Relaxed structures from a DFT study of K on Ga's site in GaAlAs2 (P-4m2)

They can include metastable forms and reference structures, such as a clean host or a free molecule. Learned potentials proposed many of the starting structures, and made any amorphous part.

A periodic cell (Al12As24Ga11K), relaxed in DD-RSH-CAM:
48
Lattice="-4.0142 -8.0284 -5.6691 4.0142 -8.0284 5.6691 -8.0284 4.0142 5.6691" pbc="T T T"
Al -6.272 -6.299 -2.884
Al -2.071 -10.108 -2.84
Al -1.946 -5.924 -2.645
As -5.624 -4.147 -1.805
As -1.966 -8.047 -1.483
As -1.994 -12.128 -1.446
As -6.041 -8.195 -1.43
As -1.857 -3.92 -1.318
Ga -3.978 -8.033 -0.086
Ga -0.078 -11.843 0.039
Ga -3.904 -4.05 0.026
Ga -8.191 -4.144 0.133
As -3.985 -10.048 1.291
As 0.048 -9.842 1.361
As -4.031 -6.088 1.408
As 0.011 -5.943 1.407
As -8.065 -2.055 1.419
As -4.02 -2.035 1.394
As 0.032 -1.832 1.406
As -8.019 -6.164 1.456
As -0.178 -13.271 2.147
Al -5.931 -10.085 2.748
Al -1.985 -10.033 2.683
Al 1.969 -6.165 2.849
Al -2.004 -6.109 2.798
Al -6.008 -2.071 2.818
Al -1.946 -2.129 2.759
Al -6.015 -6.109 2.861
As -5.534 -12.163 3.908
As -2.057 -8.134 4.188
As 2.078 -8.118 4.231
As -5.986 -4.068 4.207
As -2.028 -4.11 4.197
As -6.013 -0.076 4.243
As -6.079 -8.141 4.279
Ga 0.038 -8.174 5.477
Ga -4.032 -8.083 5.637
Ga -0.012 -4.075 5.6
Ga -7.992 -3.867 5.607
K -7.616 -11.141 5.741
Ga -3.99 -4.089 5.666
Ga -4.018 -0.135 5.67
Ga -7.926 0.158 5.792
As -0.062 -6.174 6.893
As -4.014 -6.105 7.08
As -4.013 -2.111 7.129
Al -1.956 -6.181 8.411
Al -6.016 -6.008 8.49

A periodic cell (Al12As24Ga11K, charge +2), relaxed in DD-RSH-CAM:
48
Lattice="-4.0142 -8.0284 -5.6691 4.0142 -8.0284 5.6691 -8.0284 4.0142 5.6691" pbc="T T T"
Al -2.06 -5.93 -2.84
Al -1.975 -10.07 -2.725
Al -6.001 -5.902 -2.704
As -2.002 -7.96 -1.488
As -2.015 -12.112 -1.387
As -6.045 -7.954 -1.386
As -5.838 -3.88 -1.366
As -1.987 -3.946 -1.411
Ga -3.977 -7.87 -0.067
Ga -7.839 -4.052 -0.067
Ga -0.013 -12.046 0.01
Ga -4.027 -11.886 -0.029
Ga -0.03 -4.072 -0.014
K -11.144 -4.293 0.065
Ga -3.905 -3.938 0.088
As -3.944 -9.853 1.317
As -8.136 -2.04 1.35
As -0.003 -10.001 1.423
As -8.104 -6.033 1.395
As -0.081 -13.915 1.545
As -0.032 -6.066 1.48
As -4.05 -5.958 1.451
As -4.071 -1.93 1.497
As -0.074 -2.486 1.821
Al -5.969 -10.043 2.619
Al -2.007 -9.972 2.806
Al -6.086 -6.085 2.813
Al -2.051 -5.964 2.846
Al -6.144 -2.093 2.795
Al 1.931 -9.913 2.911
Al 1.965 -6.103 2.892
Al -2.132 -1.958 2.958
As -5.249 -12.269 3.493
As -6.087 -8.144 4.179
As -2.086 -7.968 4.246
As -6.065 -4.078 4.209
As -2.068 -4.01 4.307
As -6.053 -0.133 4.273
As 2.135 -7.986 4.427
Ga -0.007 -8.238 5.448
Ga -4.118 -8.071 5.619
Ga -8.052 -4.009 5.629
Ga -4.091 -4.031 5.679
Ga -4.036 -0.036 5.695
As -4.188 -6.076 7.047
As -4.083 -2.049 7.105
As -0.081 -5.607 7.4
Al -2.246 -6.309 8.42

A periodic cell (Al12As24Ga11K, charge +2), relaxed in DD-RSH-CAM:
48
Lattice="-4.0142 -8.0284 -5.6691 4.0142 -8.0284 5.6691 -8.0284 4.0142 5.6691" pbc="T T T"
Al -1.994 -10.075 -2.758
Al -1.979 -5.957 -2.79
Al -6.093 -5.936 -2.663
As -2.003 -7.994 -1.484
As -2.026 -12.104 -1.418
As -6.049 -7.984 -1.384
As -1.976 -3.954 -1.401
As -5.832 -3.893 -1.377
Ga -3.979 -7.864 -0.064
Ga -7.837 -4.077 -0.074
Ga -4.029 -11.871 -0.04
Ga -0.018 -8.045 -0.022
Ga -0.021 -4.121 0.01
Ga -3.903 -3.952 0.091
K -11.132 -4.06 0.151
As -3.947 -9.849 1.312
As -8.118 -2.058 1.334
As -0.005 -10.017 1.425
As -8.099 -6.05 1.388
As -0.022 -6.093 1.456
As -4.038 -5.962 1.455
As -4.071 -1.94 1.494
As -0.082 -13.695 1.689
As -0.081 -2.402 1.729
Al -5.973 -10.047 2.609
Al -2.015 -9.982 2.799
Al -6.08 -6.093 2.806
Al -2.026 -5.979 2.841
Al -6.135 -2.112 2.799
Al 1.945 -9.944 2.91
Al 1.96 -6.12 2.886
Al -2.121 -1.975 2.942
As -5.279 -12.264 3.513
As -6.073 -8.156 4.175
As -2.084 -7.981 4.241
As -6.066 -4.098 4.208
As -2.064 -4.01 4.288
As -6.064 -0.15 4.264
As 2.143 -8.003 4.416
Ga -0.001 -8.288 5.419
Ga -4.109 -8.074 5.628
Ga -8.052 -7.985 5.621
Ga -4.081 -4.044 5.666
Ga -4.051 -0.052 5.689
As -4.185 -6.076 7.042
As -4.084 -2.062 7.099
As -0.125 -5.577 7.414
Al -2.262 -6.316 8.439

A periodic cell (Al12As24Ga11K, charge +2), relaxed in HSE06:
48
Lattice="-4.0142 -8.0284 -5.6691 4.0142 -8.0284 5.6691 -8.0284 4.0142 5.6691" pbc="T T T"
Al -1.988 -10.078 -2.757
Al -1.983 -5.952 -2.782
Al -6.086 -5.928 -2.659
As -2.002 -7.995 -1.476
As -2.031 -12.107 -1.408
As -6.051 -7.986 -1.382
As -1.977 -3.952 -1.391
As -5.836 -3.891 -1.366
Ga -3.981 -7.871 -0.066
Ga -7.838 -4.077 -0.071
Ga -4.031 -11.873 -0.034
Ga -0.016 -8.04 -0.024
Ga -0.02 -4.115 0.01
K -11.138 -4.028 0.147
Ga -3.906 -3.961 0.089
As -3.949 -9.851 1.307
As -8.118 -2.06 1.336
As -0.007 -10.008 1.42
As -8.094 -6.052 1.383
As -4.036 -5.971 1.448
As -0.024 -6.089 1.451
As -4.068 -1.952 1.485
As -0.08 -13.668 1.699
As -0.074 -2.404 1.722
Al -5.97 -10.045 2.612
Al -2.016 -9.986 2.797
Al -6.078 -6.095 2.806
Al -2.027 -5.981 2.84
Al -6.131 -2.111 2.8
Al 1.945 -9.95 2.899
Al 1.959 -6.118 2.882
Al -2.117 -1.98 2.94
As -5.275 -12.264 3.518
As -6.074 -8.154 4.186
As -2.091 -7.986 4.24
As -6.067 -4.098 4.212
As -2.06 -4.013 4.293
As -6.064 -0.148 4.27
As 2.124 -8.012 4.405
Ga -0.011 -8.314 5.403
Ga -4.108 -8.079 5.629
Ga -8.055 -7.974 5.626
Ga -4.08 -4.042 5.662
Ga -4.05 -0.055 5.688
As -4.178 -6.076 7.032
As -4.08 -2.064 7.094
As -0.121 -5.573 7.416
Al -2.259 -6.313 8.439

A periodic cell (Al12As24Ga11K, charge +2), relaxed in DD-RSH-CAM:
48
Lattice="-4.0142 -8.0284 -5.6691 4.0142 -8.0284 5.6691 -8.0284 4.0142 5.6691" pbc="T T T"
Al -2.001 -10.068 -2.768
Al -1.979 -5.942 -2.771
Al -6.103 -5.942 -2.655
As -1.999 -7.992 -1.481
As -2.028 -12.108 -1.425
As -6.042 -8 -1.386
As -5.842 -3.895 -1.371
As -1.974 -3.936 -1.395
Ga -3.976 -7.882 -0.062
Ga -7.843 -4.099 -0.061
Ga -0.036 -11.986 -0.039
Ga -4.031 -11.89 -0.047
Ga -0.013 -4.083 0.009
Ga -3.906 -3.962 0.09
K -11.139 -3.903 0.111
As -3.95 -9.871 1.312
As -8.126 -2.07 1.337
As -0.005 -9.999 1.422
As -8.095 -6.069 1.401
As -0.014 -6.066 1.456
As -4.035 -5.976 1.457
As -4.07 -1.951 1.493
As -0.086 -13.644 1.738
As -0.064 -2.314 1.662
Al -5.975 -10.066 2.609
Al -2.015 -9.986 2.799
Al -6.076 -6.113 2.812
Al -2.02 -5.987 2.839
Al -6.136 -2.132 2.796
Al 1.943 -9.932 2.906
Al 1.958 -6.132 2.896
Al -2.098 -1.979 2.917
As -5.279 -12.286 3.519
As -6.084 -8.178 4.183
As -2.088 -7.989 4.246
As -6.062 -4.112 4.212
As -2.063 -4.012 4.276
As -6.06 -0.175 4.265
As 2.149 -8.014 4.43
Ga -0.001 -8.307 5.411
Ga -4.114 -8.087 5.628
Ga -8.042 -4.007 5.647
Ga -4.076 -4.051 5.665
Ga -4.045 -0.063 5.687
As -4.185 -6.089 7.04
As -4.09 -2.071 7.101
As -0.132 -5.588 7.413
Al -2.269 -6.334 8.449
